Compound & Symmetry & System & experiment & Functional & Remark & Result \\
\hline
monoclinic Cl$_{3}$CrRb & No. 15 & (100) slab, 12.0 Å thick layer & - & HSEsol & not the ground state & electron affinity 2.1 eV \\
trigonal InS$_{3}$Si & No. 162 & aluminum replacing silicon, substitution level 1/6 & - & r2SCAN+D3(BJ) & - & substitution energy 0.3 eV \\
tetragonal Hf$_{2}$NiSi$_{2}$ & No. 127 & (100) slab, 9.2 Å thick layer & - & r²SCAN & - & work function 3.7 eV \\
rhombohedral GaInRh$_{3}$S$_{2}$ & No. 166 & - & - & r²SCAN & doubtful: the cell and its end members may not have kept one structure & energy of mixing from Rh3In2S2 and Rh3Ga2S2 in the R-3m structure 3.850 meV/atom \\
orthorhombic Ag$_{5}$Al & No. 65 & neutral silver vacancy (site 1 of 3), 36-atom supercell, Ag-rich conditions & - & BEEF-vdW & doubtful: it includes the strain energy of another functional's geometry & formation energy 0.3 eV \\
tetragonal Ba$_{2}$O$_{6}$RuTi & No. 139 & lanthanum replacing barium, substitution level 1/6 & - & GGA-PBEsol & - & substitution energy -1.6 eV \\
tetragonal As$_{2}$CdCs$_{2}$Sr & No. 115 & germanium replacing arsenic, substitution level 1/16 & - & HLE17 & - & net spin moment of the cell 1.022 μB; largest spin moment on one atom 0.364 μB \\
monoclinic HfS$_{6}$SnTi & No. 8 & - & - & rVV10 & - & formation energy -1.2 eV per atom \\
monoclinic Cd$_{4}$Te$_{5}$Zn & No. 8 & (010) slab, 9.0 Å thick layer & Cd0.8Zn0.2Te (alloy, F-43m): optical gap = 1.57 eV (300 K, transmission cut-on energy, optical transmission) & rev-vdW-DF2 & - & calculated band gap 1.4 eV \\
tetragonal Al$_{2}$S$_{2}$Se & No. 109 & - & - & PET-OMat-S (machine-learned potential) & - & elastic constant C44 20.07 GPa; highest zone-centre vibration of the computed cell 487.1 cm⁻¹; Poisson's ratio (Hill average) 0.215; longitudinal speed of sound in a polycrystal 4.569 km/s; transverse speed of sound in a polycrystal 2.752 km/s; elastic Debye temperature 309.5 K \\
trigonal CrMo$_{2}$N$_{4}$Ru & No. 156 & (11$\bar{2}$0) slab, 5.6 Å thick layer & - & r2SCAN+rVV10 & - & density of states within about 0.2 eV of the Fermi level 0.551 states/eV per atom \\
monoclinic NbTaTi$_{3}$ & No. 12 & - & - & HISS & - & density of states within about 0.2 eV of the Fermi level 0.776 states/eV per atom \\
C54-Si$_{2}$Ti & - & lithium replacing titanium, x_Li = 8.33% & - & r2SCAN-L & - & density of states within about 0.4 eV of the Fermi level 0.388 states/eV per atom \\
monoclinic Fe$_{4}$P$_{4}$TaV$_{3}$ & No. 6 & - & - & r²SCAN & - & formation energy -0.7 eV per atom \\
orthorhombic Ba$_{2}$Ga$_{6}$GeSi & No. 38 & - & - & GGA-PBEsol & - & volume 22 Å³ per atom \\
orthorhombic As$_{2}$Ga$_{3}$In$_{2}$Sb$_{3}$ & No. 44 & (100) slab, 8.6 Å thick layer & - & vdW-DF3-opt1 & - & electron affinity 4.4 eV \\
tetragonal NbTa$_{4}$W & No. 123 & - & - & HSE & - & calculated band gap 0.0 eV \\
monoclinic Al$_{2}$As$_{3}$Ga$_{3}$Sb$_{2}$ & No. 8 & - & - & GGA-PBEsol & - & mean electron effective mass 0.05 electron masses \\
tetragonal Ba$_{3}$O$_{4}$Pb & No. 99 & - & - & HSE06+BSE & - & binding energy of the lowest direct exciton 0.496 eV; energy of the lowest bright exciton 2.809 eV; refractive index at 589 nm with excitons 2.421 \\
ZrTiPd2Si4 & Pm & Ge substituting for Si (site 4 of 4), 6.25% Ge & - & GGA-PBEsol & - & density of states within about 0.4 eV of the Fermi level 0.449 states/eV per atom \\
hexagonal Ga$_{2}$Mg$_{6}$Zn & No. 189 & - & - & LDA & - & density of states within about 0.4 eV of the Fermi level 0.375 states/eV per atom \\
orthorhombic CsHfTe$_{5}$U & No. 51 & - & - & GGA-PBEsol & - & net magnetic moment 0.2 μB per atom \\
orthorhombic CoO$_{8}$Sr$_{4}$Ti & No. 65 & arsenic replacing oxygen (next to 1 Co), substitution level 1/16 & - & r²SCAN & - & substitution energy 5.1 eV \\
orthorhombic AuBaGa$_{2}$ & No. 63 & - & - & HSE & - & density of states within about 0.2 eV of the Fermi level 0.386 states/eV per atom \\
L12 Al$_{3}$Ti & - & magnesium replacing titanium, substitution level 1/8 & - & WC & doubtful: it includes the strain energy of another functional's geometry & substitution energy 1.7 eV \\
SrMg2Ag4 & I4/mmm & (100) surface, 3.6 Å film & - & HISS & doubtful & density of states within about 0.2 eV of the Fermi level 0.442 states/eV per atom \\
Li8TeSe3O16 & P2 & neutral Li vacancy (site 2 of 5), 28-atom cell & - & HSE & - & mean outward shift of the defect site's first shell of neighbours 0.060 Å; largest shift of a host atom 0.165 Å \\
monoclinic C$_{2}$GeSi$_{4}$ & No. 8 & tin replacing silicon (site 5 of 8), substitution level 1/24 & - & LDA & - & density of states within about 0.4 eV of the Fermi level 0.193 states/eV per atom \\
monoclinic Ga$_{3}$In$_{3}$S$_{2}$Te$_{4}$ & No. 8 & two-dimensional (2D) nanosheet, 1-layer & - & GW (G₀W₀@PBEsol) & - & calculated band gap 2.5 eV \\
Pt5Cu & C2/m & (100) surface, 11.6 Å film & - & r2SCAN+SOC & - & work function 5.7 eV \\
Ru2RhNi2Al5 & P4mm & - & - & GGA-PBEsol & without LO-TO splitting & highest zone-center phonon frequency 406 cm⁻¹ \\
tetragonal Ca$_{2}$IrSn$_{8}$ & No. 123 & neutral calcium antisite on the tin site (site 3 of 3), pure-element reservoirs, 33-atom supercell & - & PET-OMat-S (machine-learned potential) & - & formation energy -0.9 eV \\